DFT results

| Crystal | Symmetry | Theory | Result |
|---|---|---|---|
| CaIrAl2 | Cmcm | r2SCAN meta-GGA | Ir–Al nearest-neighbor distance 2.52 Å; Ca–Ir nearest-neighbor distance 2.91 Å |
| Y4SiS3 | I4/mmm | r2SCAN meta-GGA | Y–Si nearest-neighbor distance 2.78 Å; Y–S nearest-neighbor distance 2.81 Å |